Computed values

optB88-vdW//rev-vdW-DF2 run on reaction Hf(CH3)(NH2)Cp2* → Hf(NH2)Cp2* + CH3* on Hf/N-terminated HfN(100) (remark: this method puts whole depositions too far uphill) finished: ΔE_rxn (species adsorbed separately) = -0.33 eV